Computed values

the Σ11 (113)[1-10] symmetric tilt grain boundary in rock-salt HfN was studied in r2SCAN, where its min. Hf-Hf interatomic distance, d_min equals 3.11 Å, its shortest hafnium-nitrogen distance equals 2.04 Å and its min. N-N interatomic distance, d_min equals 2.84 Å.